First-principles data

H₂Se/monoclinic HfO₂(-111) adsorption system, bare surface, molecular adsorbate, areal density 0.76 nm⁻²
functional: r2SCAN+rVV10
remark: at best metastable, as a reacted form is lower in r2SCAN+rVV10
shortest bond from adsorbate Se to surface Hf: 3.08 Å
largest change in Se-H bond length on adsorption: 0.032 Å